Nb4Mo3Ni2 (P-3m1), -2.25% uniaxial strain along [1-100] | SevenNet-l3i5 (machine-learned potential) | E_strain 1.525 meV/atom | tension-positive uniaxial stress -1.446 GPa
Sn2AuNi3Sb (Cm), biaxial ε_∥ = +2%, (001) plane | MACE-MPA-0 (machine-learned potential) | E_strain 5.316 meV/atom | mean in-plane normal stress in the tension-positive convention 2.370 GPa
AlLu3O6 (Cmc2_1), +3.6% biaxial strain in (100), no Poisson relaxation | PET-OMAD-S (machine-learned potential) | E_strain 22.96 meV/atom | mean in-plane normal stress in the tension-positive convention 7.211 GPa
VW4Ge3 (I4/mcm), +0.75% biaxial strain in the (001) plane | PBEsol | E_strain 2.380 meV/atom | mean in-plane normal stress in the tension-positive convention 3.487 GPa
MnCo3Pd (Imm2), -3.6% biaxial strain in the (010) plane | MACE-MPA-0 (machine-learned potential) | E_strain 11.03 meV/atom | mean in-plane normal stress in the tension-positive convention -5.130 GPa
rhombohedral BiAlO3 (R3c), -2.4% uniaxial strain along [11-20] | r2SCAN | E_strain 4.702 meV/atom | tension-positive uniaxial stress -5.620 GPa
Sn7S2Se2Te3 (R-3m), biaxial ε_∥ = -2.4%, (0001) plane | PET-OMat-S (machine-learned potential) | E_strain 4.923 meV/atom | mean in-plane normal stress in the tension-positive convention -1.174 GPa
YRuIr (Imma), -3.6% biaxial strain in the (001) plane | r2SCAN | E_strain 32.50 meV/atom | mean in-plane normal stress in the tension-positive convention -8.458 GPa
AlCo7 (Fm-3m), biaxial ε_∥ = +1.5%, (001) plane | PBEsol | E_strain 3.021 meV/atom | mean in-plane normal stress in the tension-positive convention 2.755 GPa
K3SbO4 (P-43n), biaxial ε_∥ = -4.5%, (001) plane | PET-OMat-S (machine-learned potential) | E_strain 20.51 meV/atom | mean in-plane normal stress in the tension-positive convention -3.709 GPa
AlScMgTe4 (I-4), uniaxially strained by +0.5% along [110] | r2SCAN | E_strain 0.093 meV/atom | tension-positive uniaxial stress 0.183 GPa
epsilon-Fe2N-type W2C, uniaxially strained by +1.6% along [0001] | PET-OMat-S (machine-learned potential) | E_strain 2.741 meV/atom | tension-positive uniaxial stress 4.233 GPa
VS (Pnma), -2.4% biaxial strain in (010), no Poisson relaxation | CHGNet 0.3.0 (machine-learned potential) | E_strain 20.30 meV/atom | mean in-plane normal stress in the tension-positive convention -11.05 GPa
Cd2Au2ScY (P4/mmm), biaxial ε_∥ = +1.5%, (110) plane | SevenNet-0 (machine-learned potential) | E_strain 3.492 meV/atom | mean in-plane normal stress in the tension-positive convention 1.665 GPa
Pd5Co (R32), biaxial ε_∥ = -3%, (0001) plane | SevenNet-0 (machine-learned potential) | E_strain 26.95 meV/atom | mean in-plane normal stress in the tension-positive convention -10.49 GPa
Co3GeSi (Cmcm), biaxial ε_∥ = -2.4%, (001) plane | PET-OMat-S (machine-learned potential) | E_strain 13.26 meV/atom | mean in-plane normal stress in the tension-positive convention -7.565 GPa
CuAlPt2W2 (P2_1/m), -3% biaxial strain in (001), no Poisson relaxation | EAM (force field) | E_strain 29.46 meV/atom | mean in-plane normal stress in the tension-positive convention -11.13 GPa
tetragonal TiCaO3 perovskite, biaxial ε_∥ = -1.5%, (001) plane | PET-OMat-S (machine-learned potential) | E_strain 4.919 meV/atom | mean in-plane normal stress in the tension-positive convention -4.680 GPa
CuRhMg2O6 (R3), uniaxially strained by +2% along [11-20] | r2SCAN | E_strain 2.359 meV/atom | tension-positive uniaxial stress 3.919 GPa
InBPSb (P3m1), -2.4% uniaxial strain along [1-100] | r2SCAN | E_strain 5.538 meV/atom | tension-positive uniaxial stress -3.325 GPa
wurtzite-stannite CdCu2GeS4 (Pmn2_1), under uniaxial strain of +1.6% in the [001] direction, other dimensions fixed | PET-OMAD-S (machine-learned potential) | E_strain 2.042 meV/atom | tension-positive uniaxial stress 2.113 GPa
Ni2Pd2TiZr2As4 (Pm), biaxial ε_∥ = +3%, (001) plane | PBEsol | E_strain 20.28 meV/atom | mean in-plane normal stress in the tension-positive convention 6.383 GPa
Ge2N2O (Cmc2_1), sheared by +1.12% between the [100] and [010] axes | MACE-MPA-0+D3(BJ) (machine-learned potential) | E_strain 0.178 meV/atom | tangential stress 0.372 GPa
HgCdSSe (P3m1), biaxial ε_∥ = -2.4%, (0001) plane | Stillinger-Weber (force field) | E_strain 10.81 meV/atom | mean in-plane normal stress in the tension-positive convention -2.795 GPa